Mn5Co6Ga in Cmmm, (010) surface by r2SCAN → γ_surf 2.18 J/m²
KLiZn3O4 in Cm, monoclinic, (40-3) slab by r2SCAN (remark: may be polar) → γ_surf 0.71 J/m²
chalcopyrite BeSnAs2, (213) slab by r2SCAN (remark: may be polar) → γ_surf 0.96 J/m²
pyrochlore calcium pyrotantalate, (211) slab by r2SCAN → γ_surf 1.79 J/m²
SrAg4Si2 in Cmmm, (150) surface by r2SCAN → γ_surf 0.90 J/m²
pyrite-type PtBi2 in Pa-3, (111) surface by r2SCAN → γ_surf 0.71 J/m²
KMnCl3 (potassium manganese chloride) in Pnma, orthorhombic, (101) slab by r²SCAN+rVV10 → γ_surf 0.31 J/m²
Ba3Pt2Zn2As4 in P-3m1, trigonal, (0001) slab by r2SCAN → γ_surf 0.56 J/m²
Cd2ZnSe2S in Imm2, orthorhombic, (100) slab by r2SCAN → γ_surf 0.37 J/m²
TiS3 in P21/m, (001) surface by r²SCAN+D4 → γ_surf 0.15 J/m²
MnFeAl4 in P4/mmm, tetragonal, (001) slab by r2SCAN → γ_surf 1.50 J/m²
La3SbO in Pm-3m, cubic, (211) slab by r²SCAN+rVV10 → γ_surf 1.04 J/m²
RhCd2Pb in Fm-3m, cubic, (111) slab by r2SCAN (remark: perhaps lowered by a distortion) → γ_surf 0.17 J/m²
ErNi2Si2 in I4/mmm, tetragonal, (103) slab, spin polarisation off by r2SCAN → γ_surf 1.63 J/m²
irarsite (IrAsS) in P213, cubic, (201) slab by r²SCAN+rVV10 (remark: may be polar) → γ_surf 2.18 J/m²
Cu2Ta4O11 in C2/c, monoclinic, (110) slab by r2SCAN → γ_surf 1.19 J/m²
VSb3O7 in P-1, triclinic, (11-3) slab by PBEsol → γ_surf 0.41 J/m²
BaSiP2 in C2/c, (10-1) surface by r2SCAN → γ_surf 0.69 J/m²
anti-ThCr2Si2-type Gd2BiO2, (101) slab by r2SCAN → γ_surf 0.83 J/m²
Cs2LiTbCl6 in Fm-3m, cubic, (110) slab by r2SCAN → γ_surf 0.21 J/m²
Ag2CdSiTeSe3 in Cm, monoclinic, (001) slab by r2SCAN (remark: may be polar) → γ_surf 0.75 J/m²
Ba4Ce2In2O11 in Pm, monoclinic, (12-1) slab by r2SCAN (remark: may be polar) → γ_surf 0.90 J/m²
LiLaSe2 in R-3m, rhombohedral, (10-14) slab by r2SCAN → γ_surf 0.39 J/m²
MgIrIn2 in Cmcm, orthorhombic, (010) slab by r2SCAN → γ_surf 0.78 J/m²